Computed values

Crystal & Symmetry & System & Method & Remark & Distance between Na and its nearest neighbor Si in the -2 charge state [Å] & Displacement of Na from the lattice site in charge state -2 [Å] \\
\hline
GeSi$_{3}$ & P$\bar{4}$m2 & Na atom occupying a Ge lattice site, ordered phase of the alloy & hybrid DFT (HSE06) & this charge state isn't settled & 2.74 & 1.01 \\